| Formula | Space group | System | Method | Remark | Valence band maximum below the vacuum level [eV] |
|---|---|---|---|---|---|
| RbY2TlS4(11-20) surface | P-6m2, no. 187 | film thickness 4.0 Å | GGA-PBEsol | - | 5.26 |
| CrSnO4(100) surface | I-4m2, no. 119 | film thickness 3.8 Å | BEEF-vdW | - | 6.34 |
| ordered In0.6Al0.4As0.8Sb0.2(010) surface | Imm2, no. 44 | film thickness 6.4 Å | HSEsol+SOC | - | 5.08 |
| CsLiTlBi(11-20) surface | R3m, no. 160 | film thickness 9.8 Å | DFT-LDA | - | 3.34 |
| TiWO5(010) surface | Cm, no. 8 | film thickness 5.7 Å | GGA-PBEsol | - | 7.00 |
| trirutile NiTa2O6(001) surface | - | film thickness 13.5 Å | r²SCAN | - | 6.99 |
| La2NiTiO6(010) surface | P2_1/c, no. 14 | film thickness 5.5 Å | WC | - | 4.32 |
| α-Ga2O3(11-20) surface | R-3c, no. 167 | film thickness 5.0 Å | HISS | - | 8.66 |
| BiAlO3(100) surface | Pnma, no. 62 | film thickness 8.1 Å | HSE | - | 6.19 |
| BaO6Br2(110) surface | C2/c, no. 15 | film thickness 12.3 Å | r²SCAN | - | 6.92 |
| PbO2 | - | (110)-cut slab, approximately 9 Å thick | optB88-vdW | - | 7.07 |
| ZrO2 | C2/m | (110) surface, 9.0 Å film | r²SCAN | - | 7.34 |
| BaSrPt(11-20) surface | P3m1, no. 156 | film thickness 4.4 Å | r2SCAN+D3(BJ) | - | 2.35 |
| BaAg2HfSe4 | I222 | (100) surface, 10.0 Å film | SCAN | - | 5.78 |
| ordered GaP0.6As0.4(100) surface | C2, no. 5 | film thickness 17.5 Å | WC | - | 4.76 |
| KMnO4(001) surface | Pnma, no. 62 | film thickness 7.4 Å | HISS | - | 9.39 |
| Hf2ZrSe6 | C2/m, no. 12 | 2D sheet, 1L | DFT-LDA | - | 5.73 |
| SrHN | I4mm | (110) surface, 10.6 Å film | rMGGAC | - | 2.30 |
| Cu2GeSe3(100) surface | Cmc2_1, no. 36 | film thickness 5.8 Å | r²SCAN | - | 5.17 |
| ordered HfSTe0.25Se0.75 | - | 2D sheet | HSE | - | 6.02 |
| Bi2SSeI2 | Pm, no. 6 | 2D sheet, 2L | rVV10 | doubtful | 6.06 |
| ordered Mg0.4Cd0.6Se0.4Te0.6(100) surface | I-4m2, no. 119 | film thickness 8.9 Å | optPBE-vdW | - | 5.76 |
| Ag2Cu3F8 | C2/m | (110) surface, 10.2 Å film | GGA-PBEsol | - | 6.45 |
| ordered Zr0.5Ti0.5S2 | - | 2D sheet | GGA-PBEsol | - | 6.01 |
| Ga2PBi | I-42d | (110) surface, 10.4 Å film | GGA-PBEsol | - | 4.62 |
| Rb2NaMnH6 | P-3m1 | (11-20) surface, 5.9 Å film | GGA-PBEsol | - | 1.86 |
| SnZnO2(001) surface | P-1, no. 2 | film thickness 22.2 Å | DFT-LDA | - | 5.63 |
| AgBO2 | C2/c | (001) surface, 3.8 Å film | HSE | - | 7.27 |
| SrInAlTe4(100) surface | P4/nbm, no. 125 | film thickness 4.1 Å | GGA-PBEsol | - | 5.48 |
| VMoF6(10-10) surface | R-3, no. 148 | film thickness 4.5 Å | HSE | - | 7.24 |
| K2LiGaAs2(110) surface | Cmce, no. 64 | film thickness 14.4 Å | r2SCAN+rVV10+SOC | - | 3.53 |
| W3Mo2S10 | Cm | sheet, 1 layer | DFT-LDA | - | 5.94 |